First-principles data

PbNbP2O8 (C2/m)
functional: DFT-HSE06
remark: doubtful: a missing or small moment may come from starting with too little spin, or none
near-Fermi-level density of states (DOS, window half-width ≈ 0.4 eV): 0.173 states/eV per atom

trigonal AlGa$_2$As$_3$ (P$\bar{3}$m1)
functional: DFT (LDA)
volume per atom: 18 Å³/atom

tetragonal MnYSi (P4/nmm)
functional: HSEsol
near-Fermi-level density of states (DOS, window half-width ≈ 0.2 eV): 0.432 states/eV per atom
spin polarization ratio near the Fermi energy: -14.04 %
maximum site-projected spin moment: 3.828 μ_B

Cs2RbMg3H9 (R-3m)
functional: DFT-r2SCAN
harmonic average of the effective mass of holes over crystal directions: 1.173 m_0
maximum zone-centre phonon frequency ω$_{max}$ of the modelled cell: 1256 cm⁻¹
enthalpy of mixing ΔH$_{mix}$ from the R$\bar{3}$m end members CsMgH$_3$ and RbMgH$_3$: 0.681 meV atom⁻¹